When the Se–vacancy complex (Se_{Si}–V_{Si}) in diamond cubic Si (Fd-3m, no. 227) (charge +1, spin 1/2, about Cs symmetry, nucleus: Se with 3 Si at 2.43 to 2.44 Å, part of the defect, 3.9 Å from the atom with the most spin) is calculated with PBEsol on HSE06 geometries (remark: rough, as it's sensitive to the k-mesh; the isotropic part lacks core polarization; in a test radical the isotropic part was over 25% off the all-electron value), the isotropic ⁷⁷Se hyperfine coupling constant is 50.0 MHz and the axial part b of the ⁷⁷Se hyperfine interaction (A∥ = a_iso + 2b) is -0.47 MHz.
We ran DD-PBE0 on HSE06 geometries on Se on O's site in wurtzite ZnO (P63mc) (charge +1, spin 1/2, about C1 symmetry, nucleus: Se with 4 Zn at 2.38 to 2.49 Å, part of the defect and with the most spin) (remark: the isotropic part lacks core polarization) and found that its isotropic ⁷⁷Se hyperfine coupling constant is -71.8 MHz and its axial part b of the ⁷⁷Se hyperfine interaction (A∥ = a_iso + 2b) is 296 MHz.